First-principles data

Hf3Ti2Se10 (P-3m1), N-for-Se substitution (site 3 of 5), 1-in-30 replacement
functional: PET-OMat-S+D3(BJ) (machine-learned potential)
substitution energy: 0.37 eV

Ba2Pt, (11-20)-cut slab, ca. 9 Å thick, outermost platinum exchanged for palladium
functional: vdW-DF3-opt2
work function: 2.61 eV

NiAlS2 (I-42d)
functional: LAK
remark: doubtful: the cell's symmetry or starting geometry may have kept it from a lower structure
density of states within about 0.4 eV of the Fermi level: 0.306 states/eV per atom
spin polarisation near the Fermi level: -99.30 %
largest spin moment on one atom: 0.922 μB

YNiIn2 (Cmcm), (001)-oriented surface, 10.9 Å slab
functional: DFT (PBEsol)
work function: 4.12 eV

ScAuAl (P-62c)
functional: vdW-DF3-opt2
density of states within about 0.4 eV of the Fermi level: 0.459 states/eV per atom

SnGeO4 (Cmmm)
functional: DFT-LDA
calculated widest gap near the Fermi level: 1.020 eV
calculated gap between filled and empty levels: 1.020 eV

Ta5Rh (Cmmm), (010) surface, 20.3 Å film
functional: DFT (PBEsol)
density of states within about 0.2 eV of the Fermi level: 0.870 states/eV per atom

CaMgSbI (R-3m)
functional: rVV10
lowest optical phonon at the zone centre (negative if imaginary): 35.74 cm⁻¹

Hf2CrIr (P4/mmm)
functional: DFT (PBEsol)
bulk modulus: 184 GPa

HgCrF6 (R-3), Cd-for-Hg substitution, 1-in-4 replacement
functional: HSE06 hybrid DFT
remark: doubtful
calculated widest gap near the Fermi level: 2.824 eV

La5AuSn2 (Pbam), (010) surface, 12.8 Å film
functional: r2SCAN+SOC
calculated band gap: 0.00 eV

Co3Ni5 (Cmmm)
functional: optB88-vdW
calculated band gap: 0.00 eV

RuO2 (Pa-3), Ir substituting for Ru, 1 in 8
functional: r2SCAN meta-GGA
density of states within about 0.4 eV of the Fermi level: 0.458 states/eV per atom

Pd6NiAl2 (Fmmm)
functional: r2SCAN meta-GGA
density of states within about 0.2 eV of the Fermi level: 0.555 states/eV per atom

ScWCr4 (F-43m)
functional: HSE06 hybrid DFT
density of states within about 0.4 eV of the Fermi level: 0.407 states/eV per atom

Mg4Ag6InHg (P2/m)
functional: r2SCAN+SOC
remark: doubtful: it includes the strain energy of another functional's geometry
formation energy: -0.17 eV per atom

LaH2I (P-3m1), Y-for-La substitution, 5.56% Y doping
functional: HSE06+D3
calculated widest gap near the Fermi level: 2.941 eV
calculated gap between filled and empty levels: 2.941 eV

Mg2PtPd (Cmmm), neutral Mg vacancy, 32-atom cell
functional: r2SCAN meta-GGA
density of states within about 0.4 eV of the Fermi level: 0.227 states/eV per atom

Mn5Ge3 (Im-3m)
functional: PBEsol+DMFT
largest lasting moment of a d shell in the paramagnet: 2.607 μB
largest instantaneous moment of a d shell: 2.962 μB

Ca3MgS2O2 (Cmmm)
functional: r2SCAN meta-GGA
volume: 18.1 Å³ per atom

RbAgSiF6 (P312), neutral interstitial F, supercell of 27 atoms
functional: TASK
net spin moment of the cell: 1 μB
largest spin moment on one atom: 0.339 μB

MgZr (P4/nmm), (101)-oriented surface, 8.7 Å slab
functional: HSE06 hybrid DFT
remark: doubtful: it includes the strain energy of another functional's geometry
surface energy: 1.39 J/m²

Ti2Ru3Ni2Al3 (C2/m), (110) surface, 8.0 Å film
functional: SCAN+rVV10
work function: 4.58 eV

TiIrCuAl (F-43m), (110)-oriented surface, 10.7 Å slab
functional: rMS-RPBEl
remark: doubtful: it includes the strain energy of another functional's geometry
surface energy: 1.85 J/m²